DFT results

the gas-phase dissociative ionization e⁻ + LaCl3(NH3) → LaCl3 + NH3⁺ + 2 e⁻; ωB97M-V//ωB97X-D3(BJ) (remark: not checked against measurements); thermochemical threshold energy at 0 K 11.35 eV